DFT results

TmCuGe (space group P63/mmc) was studied in r²SCAN, where its volume-normalized absorption cross section of a small nanosphere in water (400–700 nm) equals 21 μm²/μm³ and its volume-normalized absorption cross section of a small nanosphere in water (700–1350 nm) equals 3.8 μm²/μm³. Within r²SCAN, Y3TaPd12 (space group P4/mmm) is found to have a volume-normalized absorption cross section of a small nanosphere in water (400–700 nm) of 8.8 μm²/μm³ and a volume-normalized absorption cross section of a small nanosphere in water (700–1350 nm) of 2.6 μm²/μm³. Within r²SCAN, PdPtB (space group Pmn21) is found to have a volume-normalized absorption cross section of a small nanosphere in water (400–700 nm) of 15 μm²/μm³ and a volume-normalized absorption cross section of a small nanosphere in water (700–1350 nm) of 7.3 μm²/μm³. CaAg2Si2 (space group P4/nmm) was studied in r²SCAN, where its volume-normalized absorption cross section of a small nanosphere in water (400–700 nm) equals 26 μm²/μm³ and its volume-normalized absorption cross section of a small nanosphere in water (700–1350 nm) equals 5.1 μm²/μm³. ScFePt2 (space group P4/mmm) was studied in r²SCAN, where its volume-normalized absorption cross section of a small nanosphere in water (400–700 nm) equals 11 μm²/μm³ and its volume-normalized absorption cross section of a small nanosphere in water (700–1350 nm) equals 5.6 μm²/μm³. TaIrZn2 (space group Pmmn) was studied in r²SCAN, where its volume-normalized absorption cross section of a small nanosphere in water (400–700 nm) equals 12 μm²/μm³ and its volume-normalized absorption cross section of a small nanosphere in water (700–1350 nm) equals 3.9 μm²/μm³. Ti2MoAl (space group Fm-3m) was studied in r²SCAN, where its volume-normalized absorption cross section of a small nanosphere in water (400–700 nm) equals 11 μm²/μm³ and its volume-normalized absorption cross section of a small nanosphere in water (700–1350 nm) equals 3.2 μm²/μm³. Within r²SCAN, YMg3Ru (space group P21/m) is found to have a volume-normalized absorption cross section of a small nanosphere in water (400–700 nm) of 20 μm²/μm³ and a volume-normalized absorption cross section of a small nanosphere in water (700–1350 nm) of 4.9 μm²/μm³. Within r²SCAN, Th2AuSi3 (space group P-6m2) is found to have a volume-normalized absorption cross section of a small nanosphere in water (400–700 nm) of 15 μm²/μm³ and a volume-normalized absorption cross section of a small nanosphere in water (700–1350 nm) of 4.5 μm²/μm³. Y2Sb2O (space group C2/m) was studied in r2SCAN+rVV10, where its volume-normalized absorption cross section of a small nanosphere in water (400–700 nm) equals 11 μm²/μm³ and its volume-normalized absorption cross section of a small nanosphere in water (700–1350 nm) equals 5.4 μm²/μm³. Within r2SCAN+rVV10, SrCaSn2As2 (space group P4mm) is found to have a volume-normalized absorption cross section of a small nanosphere in water (400–700 nm) of 21 μm²/μm³ and a volume-normalized absorption cross section of a small nanosphere in water (700–1350 nm) of 9.4 μm²/μm³. Sr8Ag (space group I4/mmm) was studied in r²SCAN, where its volume-normalized absorption cross section of a small nanosphere in water (400–700 nm) equals 68 μm²/μm³ and its volume-normalized absorption cross section of a small nanosphere in water (700–1350 nm) equals 6.0 μm²/μm³. Ca3Y3MgS8 (space group R-3m) was studied in r²SCAN, where its volume-normalized absorption cross section of a small nanosphere in water (400–700 nm) equals 1.0 μm²/μm³ and its volume-normalized absorption cross section of a small nanosphere in water (700–1350 nm) equals 6.7 μm²/μm³. Within r²SCAN, Ho2Al3Si2 (space group C2/m) is found to have a volume-normalized absorption cross section of a small nanosphere in water (400–700 nm) of 10 μm²/μm³ and a volume-normalized absorption cross section of a small nanosphere in water (700–1350 nm) of 4.2 μm²/μm³. Within r2SCAN+rVV10, La3InSe2 (space group Immm) is found to have a volume-normalized absorption cross section of a small nanosphere in water (400–700 nm) of 25 μm²/μm³ and a volume-normalized absorption cross section of a small nanosphere in water (700–1350 nm) of 8.9 μm²/μm³. Y3Ir7Si4 (space group C2/m) was studied in r²SCAN, where its volume-normalized absorption cross section of a small nanosphere in water (400–700 nm) equals 14 μm²/μm³ and its volume-normalized absorption cross section of a small nanosphere in water (700–1350 nm) equals 4.5 μm²/μm³. Within r²SCAN, Y4Ag3 (space group I4/mmm) is found to have a volume-normalized absorption cross section of a small nanosphere in water (400–700 nm) of 19 μm²/μm³ and a volume-normalized absorption cross section of a small nanosphere in water (700–1350 nm) of 7.1 μm²/μm³. Within r2SCAN+rVV10, AgInBi (space group F-43m) is found to have a volume-normalized absorption cross section of a small nanosphere in water (400–700 nm) of 17 μm²/μm³ and a volume-normalized absorption cross section of a small nanosphere in water (700–1350 nm) of 2.7 μm²/μm³. Y3Ni4In2 (space group C2/m) was studied in r²SCAN, where its volume-normalized absorption cross section of a small nanosphere in water (400–700 nm) equals 20 μm²/μm³ and its volume-normalized absorption cross section of a small nanosphere in water (700–1350 nm) equals 6.4 μm²/μm³. Within r²SCAN, CaTiRh (space group P4/nmm) is found to have a volume-normalized absorption cross section of a small nanosphere in water (400–700 nm) of 17 μm²/μm³ and a volume-normalized absorption cross section of a small nanosphere in water (700–1350 nm) of 5.5 μm²/μm³. V6Mo5Ru (space group Immm) was studied in r²SCAN, where its volume-normalized absorption cross section of a small nanosphere in water (400–700 nm) equals 9.5 μm²/μm³ and its volume-normalized absorption cross section of a small nanosphere in water (700–1350 nm) equals 3.8 μm²/μm³. V3Ru5 (space group Cmmm) was studied in r²SCAN, where its volume-normalized absorption cross section of a small nanosphere in water (400–700 nm) equals 5.9 μm²/μm³ and its volume-normalized absorption cross section of a small nanosphere in water (700–1350 nm) equals 2.3 μm²/μm³. PdAu8In2 (space group C2/m) was studied in r²SCAN, where its volume-normalized absorption cross section of a small nanosphere in water (400–700 nm) equals 23 μm²/μm³ and its volume-normalized absorption cross section of a small nanosphere in water (700–1350 nm) equals 2.8 μm²/μm³. MgNiRhAl (space group F-43m) was studied in r²SCAN, where its volume-normalized absorption cross section of a small nanosphere in water (400–700 nm) equals 23 μm²/μm³ and its volume-normalized absorption cross section of a small nanosphere in water (700–1350 nm) equals 6.6 μm²/μm³.